1. H–O bond scission of OH* to H* + O* over the Al/Ru termination of RuAl(110): rev-vdW-DF2 (remark: this method missed its lab check) activation barrier relative to the adsorbed reactant 0.80 eV
2. Si(100)-(2×1), with one H on each dimer atom, band of the symmetric Ir-O stretch of O bonded to C and Ir (mixed with the C-C stretch of CH3 bonded to C; one mode per cell) at the reacting site after the step Si-H* + Ir(acac)3 → Si-Ir(acac)2* + Hacac, 1.2 nm² cell: rev-vdW-DF2 (remark: the product may have lower forms) ⟨d⟩ of the stretching bonds 2.012 Å
3. HfZrO4 (space group #7), Co-for-Hf substitution, polar orthorhombic phase, Hf and Zr in alternate (001) planes, charge -3, spin 1, about C1 symmetry, nucleus: Zr with 7 O at 1.97 to 2.29 Å, 3.15 Å from the atom with the most spin: r2SCAN on HSE06 geometries (remark: hardly checked against measurements for such a metal; the isotropic part is numerically unsure by about 3 MHz; the isotropic part lacks core polarization; in a test radical the isotropic part was over 25% off the all-electron value) a_iso(⁹¹Zr) -1.54 MHz
4. beta-Ga2O3 (space group C2/m), Ca on Ga's site next to N on O's site, charge +3, spin 1/2, on the O site with 3 Ga at a mean 1.91 Å and the Ga site with 6 O at a mean 2.00 Å, about C1 symmetry, nucleus: Ga with 4 O at 1.77 to 2.02 Å, 2.6 Å from the atom with the most spin: HSE06 hybrid DFT (remark: the isotropic part lacks core polarization) ⁶⁹Ga isotropic hyperfine coupling 60.7 MHz, ⁶⁹Ga anisotropic hyperfine parameter b (A∥ = a + 2b) 5.66 MHz
5. subsurface interstitial F under the Ni-terminated δ-Ni2Si(100) surface, b < a < c setting, least strongly bound F of an adlayer of 5.7 nm⁻² (3/cell), others kept on the surface, lowest-energy site at 2.15 to 4.3 Å depth: BEEF-vdW on rescaled rev-vdW-DF2 geometries (remark: the same calculation in rev-vdW-DF2 missed its lab check on pure metals; metastable, as a structure with a displaced host atom lies over 1 eV lower) ΔE vs. F(ads) 4.39 eV
6. bare tetragonal SrTiO3(001), SrO-ended, ordered monolayer of the sulfonic acid C4H10O3S (R-SO3H → RSO3* + H*, R = butyl, H* on a surface anion), 2.2 molecules per square nanometre, with 2 in the computational cell: rev-vdW-DF2 (remark: this kind of calculation missed its lab check; such tilts were far too large) average cant angle of the tails, measured from the surface normal 90.5 °
7. the reaction SiH(CH3)3* → Si(CH3)3* + H* on Ir(111) precovered with 2.5 Me-amd per nm², 1.61 nm² cell, Me-amd: N,N'-dimethylacetamidinate: r2SCAN+rVV10//rev-vdW-DF2 (remark: the same calculation in rev-vdW-DF2 missed its lab check on clean surfaces' barriers; the path may rise further; only an estimate, as no saddle converged) activation barrier relative to the adsorbed reactant 0.08 eV, ETS − E(gas-phase reactant) -0.57 eV
8. single C adatom on monolayer WS2: HSE06+D3(BJ)//r2SCAN+rVV10 (remark: not checked against measurements) Ead, free-atom reference (negative for exothermic adsorption) -1.733 eV
9. ferroelectric Pca2_1 Hf0.5Zr0.5O2(001) film sandwiched between W(110) electrodes under short-circuit conditions, 8 cation layers thick, ordered cation sublattice, bcc W matched to the film's in-plane cell, single-domain model with abrupt interfaces, polarization taken relative to cubic fluorite, Pt-substituted first electrode plane at the top interface, polarization pointing away from that interface: RPBE on r2SCAN+rVV10 geometries (remark: not checked against measurements; an electrode reconstructed) ΔΦBn at the top interface vs. the unmodified interface 0.65 eV
10. cobalt substituting for silicon at the (211) twin boundary in C11b WSi2, area per solute atom of 0.85 nm²: r2SCAN meta-GGA (remark: not checked against measurements; may not be fully relaxed; the solute relaxes over 1 Å off that site) impurity segregation energy at the most favourable site with respect to a substitutional lattice site in bulk WSi2 (negative = exothermic) -2.06 eV
11. (Ga, Lu) co-doped layered hexagonal AlN with 4.17% Ga and 4.17% Lu on the cation sites, layers held flat, no applied stress, one SQS realization with cell contents Al44Ga2Lu2N48: GGA-PBEsol (remark: not checked against measurements) lattice constant a 3.329 Å, lattice constant c 4.196 Å
12. PdSi (space group #62), freestanding [100]-oriented nanowire, 0.45 nm in diameter,, longitudinal transport at 300 K, one 6-atom Pd3Si3 unit per period: PBEsol on rescaled r2SCAN geometries (remark: not checked against measurements; partly reconstructed from the ideal cut) ballistic conductance at -0.2 eV relative to the Fermi level 0.704 G₀, ballistic conductance at -0.1 eV relative to the Fermi level 0.0446 G₀, ballistic conductance at +0.1 eV relative to the Fermi level 0.128 G₀, ballistic conductance at +0.2 eV relative to the Fermi level 1.43 G₀
13. 4H-SiC (P63mc) with Mg on 1.56% of the C sites (7.6×10²⁰ cm⁻³), periodic array of neutral dopants, site beside 4 Si (hexagonal), at the undoped r2SCAN lattice, site symmetry m, no spin-orbit coupling: HSE06 on r2SCAN geometries (remark: not checked against measurements; another form is close in energy, and other methods may prefer it) EV(doped) − EV(undoped) with the host cores aligned -0.090 eV, remaining spectral weight at the top of the valence band 89 %, Mg share of the VB edge 0.3 %, valence band edge spin splitting (minority minus majority) 0.019 eV, ΔEC on doping (host-core aligned) 0.096 eV, Bloch spectral weight of the CB edge 84 %
14. monoclinic ZrO2, Ge–Si complex (Ge_Zr–Si_Zr), most stable configuration of each charge state: HSE06 hybrid DFT (remark: the supercell may bias an open shell's anisotropy; it may have changed its form; not checked against measurements) formation enthalpy change of the defect in charge state +1 with -2% equibiaxial strain in the (001) plane, Fermi energy at the valence-band edge -939 meV
15. In on Ta's site in amorphous Ta50N32O18, mean over sites: RPBE on r2SCAN geometries (remark: not checked against measurements; a learned potential made the glass) substitutional defect formation energy (bulk In and bulk Ta reservoirs) 2.41 eV
16. a parallel bilayer of MgCl2 on SnS2 sliding from AbC AbC to AbC BcA stacking, sites lettered from the bottom, anions in capitals, strained to a common lattice: DFT-LDA (remark: not checked against measurements) lattice parameter a 3.598 Å, shift in the vacuum electrostatic potential step, Δ(V_above − V_below) -31.6 mV, magnitude of ΔP_2D/2 on switching (out-of-plane dipole per unit area) 0.140 pC/m, interlayer sliding barrier out of the AbC AbC stacking 11.25 meV per unit cell, sliding energy barrier per unit area, starting from AbC AbC stacking 1.003 meV/Å², interlayer sliding barrier out of the AbC BcA stacking 10.10 meV per unit cell